Compound  Symmetry  Functional  Result  experiment
Ba2PF  R-3m, no. 166  r2SCAN+rVV10  V/N 28.1 Å³/atom  -
Al2Mg3Ge3P8  P-4, no. 81  derived from HSE06, and from the study of doping limits (r2SCAN, against HSE06's band edges)  doping-limit window width 0.29 eV  -
LiMgGeSe3  P-31m  DFT (r2SCAN)  crystal density 4.31 g/cm3; energy relative to competing phases -26 meV per atom; cohesive energy Ec 3.48 eV per atom  -
InAlP2  Cm  hybrid DFT (HSE06)  calculated Eg^dir 2.36 eV  Al0.5In0.5P (alloy, F-43m): smallest direct gap = 2.61 eV (film, 6e+17 carriers per cm³, p-type cladding layer in laser structure, photoreflectance)
GeSiAs  C2/m, no. 12  r2SCAN+rVV10  V/N 23.7 Å³/atom  -
NbScO4  P2/c, no. 13  DFT (r2SCAN)  V/N 13.2 Å³/atom  -
Sn4Mg4Cu11SbPo4Te16  I-42m, no. 121  r2SCAN+rVV10  magnetic moment 0.00 μB per atom  -
FeNiAs4O8  P-4b2, no. 117  r2SCAN+U  V/N 14.2 Å³/atom  -